Calculated properties

At the RPBE level, F at the coincidence interface of Cu(111) with Ti-terminated TiN(111) (one solute atom per 0.66 nm², matched at 4:3 surface cells, rotated by 30°, TiN strained by -2.4% and -2.4%) (remark: the same calculation in r2SCAN missed its lab check; an idealized interface, with no sites tried inside the TiN; the conductor would break within itself first) shows a Rice-Wang change in work of separation per solute atom, solute on the Cu fracture surface (negative if embrittling) of -0.78 eV. At the binary-encounter-Bethe (BEB) theory on G0W0 levels//ωB97X-D3(BJ) level, gaseous GeH2(C2H4) (name: (ethylene)dihydridogermanium) (remark: not checked against measurements) shows an electron-impact total ionization cross section (TICS) at 10 eV of 0.539 Å², an electron-impact total ionization cross section (TICS) at 12 eV of 1.34 Å², an electron-impact total ionization cross section (TICS) at 15 eV of 2.89 Å², an electron-impact total ionization cross section (TICS) at 20 eV of 5.40 Å², an electron-impact total ionization cross section (TICS) at 30 eV of 8.69 Å² and an electron-impact total ionization cross section (TICS) at 50 eV of 10.7 Å². According to HSE06 on r²SCAN geometries, a Ga atom (neighbours O at 1.86, 1.88, 1.88 and 1.94 Å; nearest metal Ga at 3.04 Å; 3.99 Å from the defect) at an O vacancy with one H 3.6 Å away (charge 0; as H on metal; the missing O was bonded to 1 Ga and 3 Zn; the metals nearest to the vacant site are Zn at 1.4 Å, Ga at 1.8 Å, Ga at 3.2 Å, Zn at 3.4 Å and Ga at 3.6 Å) in amorphous oxide with a metal composition of In:Ga:Zn = 1:3:2 (remark: a learned potential made the glass; this form is never the stable one in HSE06) has an atomic s spin population ρ_s in the PAW sphere of 0.002 electrons, a p-projected spin density integrated over the atomic PAW sphere of 0.002 electrons and an atomic d spin population ρ_d within the PAW radius of 0.000 electrons. At the r²SCAN level, antipolar orthorhombic (Pbca) ZrO2 with uncompensated vacancies on 3.12% of the O sites (clamped to the polar phase's (001) plane at +2% biaxial strain, in its own lowest orientation, Zr32O62 cell) (remark: not checked against measurements) shows a smallest of the three pseudocubic lattice parameters of 4.960 angstrom, an intermediate pseudocubic lattice parameter of 5.175 angstrom and a longest pseudocubic lattice parameter of 5.388 angstrom. At the r²SCAN ΔSCF level, a Ga atom (neighbours O at 1.88, 1.90, 1.91 and 2.03 Å; H at 1.67 Å; nearest metal In at 2.94 Å; 1.67 Å from the defect) at an O vacancy with one H 2.1 Å away (charge -1; as H on metal; the missing O was bonded to 1 In and 2 Ga; the metals nearest to the vacant site are Ga at 1.4 Å, In at 1.7 Å, Ga at 2.5 Å, Ga at 3.4 Å and Ga at 3.4 Å) in amorphous InGaO_x (In/Ga = 1/1) (remark: not checked against measurements; a learned potential made the glass; the structure isn't a minimum in HSE06; metals trap two of the electrons, and in HSE06 such forms are almost never as stable as charge +1; without the cell's charged background, about 0.2 eV higher per unit of positive charge) shows an E_B(Ga 2p) − ⟨E_B(Ga 2p, defect-free film)⟩ of -0.60 eV. According to binary-encounter-Bethe (BEB) theory on G0W0 levels//ωB97X-D3(BJ), gaseous Ta(SiMe3)Cl4 (name: tetrachloro(trimethylsilyl)tantalum) (remark: not checked against measurements) has a ⟨σ_ion v⟩ for Maxwellian electrons at kT_e = 2 eV of 7.1e-16 m³/s, a ⟨σ_ion v⟩ for Maxwellian electrons at kT_e = 3 eV of 6.3e-15 m³/s, a ⟨σ_ion v⟩ for Maxwellian electrons at kT_e = 5 eV of 4.4e-14 m³/s and a ⟨σ_ion v⟩ for Maxwellian electrons at kT_e = 10 eV of 2.3e-13 m³/s. At the HSE06 level, Si on Ga's site next to interstitial N in wurtzite GaN (space group P63mc) (in its lowest form at each charge) (remark: not checked against measurements) shows a (0/+1) level relative to the valence band maximum of 1.79 eV, a pressure dependence of the (+1/0) level above E_V, d(E_T − E_V)/dP of -4 meV/GPa and a pressure coefficient of the (+1/0) transition level relative to the conduction band, as depth below the CBM of 42 meV/GPa. At the HSE06 level, W on Hf's site next to a vacancy of O in monoclinic HfO2 (space group P21/c) (on the O site with 4 Hf neighbours at a mean 2.20 Å, net spin 2 μB at charge 0 and 3 μB at charge -1, in a metastable form at charge -1) (remark: from an extrapolated curve; such values missed their lab check) shows a reorganization energy in charge state -1, from the optimized geometry of charge state 0 of 0.76 eV and a Huang–Rhys factor in charge state -1, starting from the geometry of charge state 0 of 22.